Simulation summary

DFT (PBEsol) run on Ni7Au [Fm-3m, #225] finished: incompressibility = 220 GPa
MACE-MPA-0 (machine-learned potential) run on TiLi2 [P6/mmm] finished: single-crystal elastic constant C44 = 7.72 GPa, Voigt-Reuss-Hill Poisson ratio ν_VRH = 0.280, vL (polycrystal) = 4.926 km s⁻¹, shear sound speed (polycrystalline) = 2.721 km s⁻¹, Debye temperature ΘD from the average sound velocity = 349.9 K
DFT (PBEsol) run on CGe13 [I-4m2] finished: mean atomic volume = 21.1 Å³/atom
HSE06 hybrid DFT run on AuNb [Pmma, #51] (remark: without LO-TO splitting) finished: highest Γ-point phonon frequency = 199 cm⁻¹